First-principles data

rev-vdW-DF2//r2SCAN+rVV10 predicts that the reaction H(g) + NH2* → NH* + H2(g) (abstraction by a radical) at a surface Si atom on 3C-SiC(001) (2×1), H-covered apart from the site (next to an H-covered Si atom, in-plane cell area 1.52 nm²) (remark: r2SCAN+rVV10 missed its lab check on barriers; an electron probably moves on adsorption; the surface has already gained unpaired spins) has an activation energy with respect to the adsorbed reactant of 0.98 eV.